Computed values

amorphous indium zinc oxide with an atomic In:Zn ratio of 1:3, O atom (bonded to 2 In and 2 Zn; to 3 In and 1 Zn without the defect; 2.83 Å from the defect) at an O vacancy (charge +2; the missing O was bonded to 2 In and 2 Zn; nearest metals In at 1.6 Å, Zn at 2.8 Å, In at 2.8 Å, Zn at 3.2 Å and Zn at 3.2 Å) by r2SCAN (remark: such values missed their lab check; a learned potential made the glass; includes a lasting rearrangement of the glass) → ¹⁷O quadrupole coupling C_Q (eQV_zz/h) 2.36 MHz, η$_Q$ 0.20
methyl-terminated amorphous SiO$_2$ with residual OH (2.8 Si-CH$_3$ and 1.4 OH per nm²), a model of SiOCH, reaction O-H* + MoO2Cl2 → O-MoO2Cl* + HCl at a full inhibitor layer of (dimethylamino)trimethylsilane (bound by SiMe3(NMe2) + H* → SiC3H9* + C2H7N; 0.7 per nm²), 1.45 nm² cell, gas at 10 Pa by transition-state theory on optB88-vdW//r²SCAN+rVV10 (remark: not checked against measurements; one patch of a glass that a learned potential made; the slab may have a lower form; with estimated vibrations) → k$_B$ T² d ln k/dT for the reaction from the adsorbed state at 400 °C 0.99 eV, log10(k/s⁻¹) from the adsorbed state at 400 °C 5.1, log10 of the back-reaction rate constant in s⁻¹ at 400 °C 8.5, k$_B$ T² d ln k$_{des}$/dT for the gaseous product at 400 °C 0.28 eV, log10 of the desorption rate constant of the gaseous product in s⁻¹ at 400 °C 12.8, log10 of the reactive sticking probability at 400 °C -7.7